Simulation summary

Within r2SCAN+D3(BJ), C12H32N2S9 (C2) (remark: doubtful) is found to have a mean electron mass of 5.36 electron masses.
Within r2SCAN+D3(BJ), elemental fluorine (F) (I4/m) (8 GPa) is found to have a mean electron mass of 2.12 electron masses.
Pb3Ti2SnO9 (Cm) ([001] axis strained uniaxially by -4.5%) was studied in AM05, where its mean electron mass equals 1.33 electron masses.
Sr2ZrPbO6 (I4/m) was studied in TM, where its mean electron mass equals 0.40 electron masses.
Within r2SCAN, sodium metatantalate (NaTaO3) (Pm-3m) (in the unit cell of NaUO3) (remark: doubtful) is found to have a mean electron mass of 0.50 electron masses.
Within r2SCAN, MgCd3Po4 (P-43m) is found to have a mean electron mass of 0.03 electron masses.
Ga7AlS8 (P3m1) ((0001) plane strained biaxially by +1%) was studied in r2SCAN+D3(BJ), where its mean electron mass equals 0.64 electron masses.
Within LDA, dry ice (carbon dioxide) (1 GPa) is found to have a mean electron mass of 1.73 electron masses.
C10H34N4Rb2O22P4 (P-1) was studied in rVV10 (remark: doubtful), where its mean electron mass equals 6.71 electron masses.
strontium dioxide (SrO2) (C2/c) (shear strain of +0.75% between the [010] and [001] directions) was studied in r2SCAN (remark: doubtful: the differences between the cells may be largely numerical noise or rounding), where its mean electron mass equals 1.05 electron masses.
Li3AuI4 (Amm2) (in the unit cell of Li3AgI4) was studied in rev-vdW-DF2, where its mean electron mass equals 0.24 electron masses.
Within r2SCAN-L, NaBrF (I4/mmm) (in the unit cell of NaClF) is found to have a mean electron mass of 0.78 electron masses.